| Crystal | System | Method | Average Bader charge of Zr [e] | Average Bader charge of O [e] |
|---|---|---|---|---|
| tetragonal (P42/nmc) ZrO2 | clamped to the polar phase's (101) plane at +2% biaxial strain, in its own lowest orientation | r²SCAN+rVV10 | 2.70 | -1.35 |